{"formula": "an extra Be atom in porous organosilicate glass (SiCOH) with two methyl groups to three Si", "case": "charge 0, mean over cells", "xc": "DD-PBE0 on r²SCAN geometries", "remark": "not checked against measurements; the glass is a bond-switching model; a saddle is unconfirmed; a lower path may be missing", "barrier to migrate 10 Å from its lowest site [eV]": 3.03}
{"formula": "Mg grain-boundary diffusion in fcc Cu along the Σ5 (310)[001] symmetric tilt boundary", "xc": "GGA-PBEsol", "remark": "the same calculation in r2SCAN missed its lab check; may depend on the cell's width", "activation energy including any defect formation (along [001]) [eV]": 1.67, "activation energy in the easiest direction minus the bulk's [eV]": -0.20, "activation energy in the easiest direction minus the bulk's, plus the segregation energy [eV]": -1.16}
{"formula": "an O vacancy near the interface of amorphous Al2O3 on β-Ga2O3(-201)", "case": "1.1 Å into the amorphous Al2O3 from interface 1, at a site bonded to 3 Al", "xc": "HSE", "remark": "one site in one model; shallow levels aren't counted; a lower structure may be missing", "stable charge with the Fermi level at the VBM of β-Ga2O3 [e]": 2, "stable charge with the Fermi level at the CBM of β-Ga2O3 [e]": 0.00}
{"formula": "hydroxylated monoclinic ZrO2(001), with 7.5 bridging OH per nm², after replacing 1.9 OH per nm² by Br", "case": "reaction OH(surface) + 1/2 Br2(g) → Br(surface) + 1/2 O2(g) + 1/2 H2(g), A = 1.07 nm² per surface cell", "xc": "rev-vdW-DF2//r²SCAN+rVV10", "remark": "not checked against measurements", "mean reaction energy (from zero up to this coverage) [eV]": 1.95}